DFT results

Compound & Symmetry & Case & Method & Density of electronic states g(E) within roughly 0.4 eV on either side of the Fermi level [states/eV per atom] \\
\hline
Mg₈Rh₂Au & P-1 & Hᵢ×, 33 atoms per supercell & WC & 0.338 \\
TiTa5Al2C4 & P-3m1 & Si substituting for C (next to 3 Ta and 3 Ti), 25% Si & HSE06 & 0.267 \\
Sb2AsS2 & C2/m & Pt substituting for As, 1 in 6 & rVV10 & 0.139 \\
B₃N₂As & P3m1 & Va_N× (site 3 of 4), 48 atoms per supercell & HSEsol & 0.052 \\
Lu₄NiGa₁₂ & Im-3m & Zr_Lu, substitution level 1/8 & HSE06 & 0.235 \\
Zr₆AlO & R-3 & - & BEEF-vdW & 0.950 \\
PtCu₄Ni₂ & P-1 & - & LDA & 0.885 \\
SnTe₃ & P4/mmm & As_Sn, substitution level 1/8 & SOGGA11 & 0.483 \\